Simulation summary

[DFT (r2SCAN)] CuReF6 (space group P-1, no. 2): hole effective mass m_h* at 10° from the b* axis = 6.4 mₑ, m_h at 2° to [100] = 9.7 mₑ, effective mass of holes at 10° to the c-axis = 23 mₑ
[r²SCAN+rVV10] La6RhCl11 (space group C2/m, no. 12): m_h* along c = 1.8 mₑ, m_h* normal to the bc plane = 34 mₑ, hole effective mass along the b axis = 44 mₑ
[r²SCAN+rVV10] Cs3Re2OCl10 (space group I4/mmm, no. 139): hole effective mass in the ab plane = 12 mₑ, m_h* along c = 2.0 mₑ
[r²SCAN+rVV10] CuSO4 (space group Pban): m_h* along c = 3.6 mₑ, hole effective mass along [100] = 3.8 mₑ, hole effective mass along the b axis = 16 mₑ
[DFT (r2SCAN)] Eu6Mg7H26 (space group C2/m, no. 12): hole effective mass along the b axis = 7.3 mₑ, m_h at 16° to [100] = 32 mₑ
[DFT (r2SCAN)] anhydrite III (CaSO4) (space group P6422, no. 181): hole effective mass in the ab plane = 5.4 mₑ, m_h* along c = 3.8 mₑ
[DFT (r2SCAN)] Pb2(C2O4)Cl2 (space group C2/m, no. 12): hole effective mass along the b axis = 1.5 mₑ, m_h at 2° to [100] = 2.7 mₑ, hole effective mass m_h* at 2° from the (001) normal = 6.3 mₑ
[r²SCAN+U] MnTiO4 (space group Cccm, no. 66): m_h* along c = 1.4 mₑ, hole effective mass along [100] = 1.7 mₑ, hole effective mass along the b axis = 19 mₑ
[DFT (r2SCAN)] MgO (space group P63/mmc, no. 194): hole effective mass in the ab plane = 3.8 mₑ, m_h* along c = 1.1 mₑ
[DFT (r2SCAN)] B-type Er2SiO5: m_h* along c = 1.4 mₑ, hole effective mass along the b axis = 18 mₑ
[r²SCAN+rVV10] Na6MnSe4 (space group P63mc): hole effective mass in the ab plane = 5.3 mₑ, m_h* along c = 3.3 mₑ
[DFT (r2SCAN)] Ac2ClF5 (space group Immm, no. 71): hole effective mass along the b axis = 6.3 mₑ, m_h* along c = 9.0 mₑ, hole effective mass along [100] = 28 mₑ
[r²SCAN+rVV10] Cs2Pr2NpSe6 (space group C2/m): hole effective mass along the b axis = 1.9 mₑ, hole effective mass along [100] = 5.4 mₑ
[DFT (r2SCAN)] YTiTaO6 (space group P21/c, no. 14): hole effective mass m_h* at 13° from the (001) normal = 1.4 mₑ, hole effective mass along the b axis = 3.1 mₑ, m_h at 13° to [100] = 6.9 mₑ
[DFT (r2SCAN)] Na2LaHgF8 (space group P-1): hole effective mass m_h* at 4° to the [1−10] axis = 6.0 mₑ, hole effective mass m_h* at 13° to the [11−1] axis = 16 mₑ
[r²SCAN+rVV10] AuInSe2 (space group P42/m): hole effective mass in the ab plane = 1.3 mₑ, m_h* along c = 0.53 mₑ
[r²SCAN+rVV10] Te2SeO7 (space group Pmn21, no. 31): hole effective mass along [100] = 1.1 mₑ, m_h* along c = 1.9 mₑ, hole effective mass along the b axis = 4.4 mₑ
[DFT (r2SCAN)] SmTbCF2 (space group P3m1): hole effective mass in the ab plane = 1.8 mₑ, m_h* along c = 11 mₑ
[r²SCAN+U] ZnIn2CrO6 (space group P1, no. 1): hole effective mass m_h* at 18° to the [110] axis = 3.1 mₑ, hole effective mass m_h* at 3° to the [1−1−1] axis = 4.6 mₑ, hole effective mass m_h* at 22° to the [101] axis = 7.6 mₑ
[DFT (r2SCAN)] Fr2NaAsO4 (space group P21/m, no. 11): hole effective mass along the b axis = 4.1 mₑ, effective hole mass along a direction tilted 2° from the normal to the b–c plane = 9.6 mₑ, effective mass of holes at 2° to the c-axis = 39 mₑ
[DFT (r2SCAN)] BaB4Se7 (space group Pmn21, no. 31): m_h* along c = 0.36 mₑ, hole effective mass along the b axis = 1.8 mₑ, hole effective mass along [100] = 3.1 mₑ
[r²SCAN+rVV10] C8H18N2O4 (space group C2/m, no. 12): m_h* along c = 2.0 mₑ, m_h* normal to the bc plane = 39 mₑ
[DFT (r2SCAN)] RbC4N5 (space group P21/c, no. 14): hole effective mass along the b axis = 20 mₑ, hole effective mass m_h* at 9° to the [10−1] axis = 24 mₑ, hole effective mass m_h* at 23° from the (001) normal = 32 mₑ
[r²SCAN+rVV10] TlAtBr2 (space group R-3m, no. 166): hole effective mass in the ab plane = 1.8 mₑ, m_h* along c = 13 mₑ